First-principles data

Task: estimate the HSE06 hybrid DFT result for the MgRuCoGe(110) surface in F$\bar{4}$3m, #216 (6.3 Å thick) (remark: doubtful: the cells may be in different spin or electronic states, so their differences needn't come from the stated change).
Answer: work function 4.09 eV

Q: What does BEEF-vdW give for a neutral titanium vacancy in ZrTi$_{2}$TaGe$_{2}$ in P4mm, #99 (vs. pure elements, 24 atoms/cell) (remark: doubtful: it includes the strain energy of another functional's geometry)?
A: The formation energy is 1.76 eV.

Task: estimate the HSE06 hybrid DFT result for Ru$_{3}$Co$_{3}$Cu$_{2}$ in Pmm2, #25.
Answer: density of states within about 0.4 eV of the Fermi level 0.430 states/eV per atom, spin polarisation near the Fermi level -5.69 % and largest spin moment on one atom 2.238 μB

Task: estimate the DFT (PBEsol) result for a cobalt dopant on a palladium site (12-fold site) in Pd$_{5}$InSb in P4/mmm, #123 (substituted fraction x = 1/20).
Answer: density of states within about 0.4 eV of the Fermi level 0.362 states/eV per atom, spin polarisation near the Fermi level -34.66 %, net spin moment of the cell 0.970 μB and largest spin moment on one atom 1.371 μB

Task: estimate the r2SCAN meta-GGA result for K$_{2}$Ni$_{4}$TeSe$_{3}$ in Amm2, #38.
Answer: volume 21.1 Å³/atom

Q: What does DFT (PBEsol) give for perovskite CdSnO$_{3}$?
A: The mean electron effective mass is 0.15 m_e.

Task: estimate the PBEsol+D3(BJ) result for a freestanding sheet of Sb$_{6}$Se$_{4}$Te$_{5}$ in C2/m, #12 (1 monolayer).
Answer: calculated smallest direct gap 0.547 eV

Task: estimate the r2SCAN meta-GGA result for Hf$_{2}$TiPt$_{2}$NiAl$_{3}$ in Amm2, #38.
Answer: elastic Debye temperature 359.6 K

Task: estimate the HSE06 hybrid DFT result for an indium dopant on a cadmium site in MgCdZn$_{4}$S$_{6}$ in R3m, #160 (substituted fraction x = 1/4) (remark: doubtful).
Answer: net spin moment of the cell 0.500 μB and largest spin moment on one atom 0.125 μB

Task: estimate the r²SCAN+SOC result for a neutral Zr-on-Zn antisite in Zr4ZnO2 in P21/m (28-atom cell, from the pure elements) (remark: doubtful: it includes the strain energy of another functional's geometry).
Answer: formation energy 2.35 eV

Q: What does r2SCAN meta-GGA give for a neutral selenium interstitial in Cd$_{4}$Se$_{3}$Te in Amm2, #38 (32 atoms/cell)?
A: The calculated widest gap near the Fermi level is 0.980 eV and the calculated gap between filled and empty levels is 0.980 eV.

Task: estimate the LC-ωPBE result for Rb$_{2}$KCu$_{3}$As$_{2}$ in R$\bar{3}$m, #166.
Answer: calculated widest gap near the Fermi level 6.256 eV and calculated gap between filled and empty levels 6.256 eV